Calculated properties

r²SCAN with a full core hole predicts that an O atom (of a hydroxyl; neighbours Ga at 1.95 Å (which has 4 O), In at 2.24 Å (6 O), In at 2.57 Å (5 O); H at 0.969 Å; 0.97 Å from the defect) at interstitial H (charge +1; as a hydroxyl; nearest metals Ga at 2.5 Å, In at 2.6 Å, In at 2.8 Å, Zn at 2.8 Å and Ga at 2.8 Å) in amorphous InGaZnO4 (1 eV broadening, energy scale calibrated to ZnO's measured peak) (remark: such values missed their lab check; a learned potential made the glass) has an O K-edge XANES onset energy at σ = 0.25 Mb of 533.75 eV, a centroid energy of the O K-edge absorption spectrum between 528 and 548 eV of 539.36 eV, an O K-edge XAS peak position (1st of 3 peaks) of 535.7 eV, an O K-edge absorption peak energy (2nd of 3 peaks) of 539.1 eV and an O K-edge XANES peak position (peak 3 of 3) of 544.5 eV.